Calculated properties

Cs3SO4F [P-43m]
functional: PBEsol+D4
static ε_r: 7.1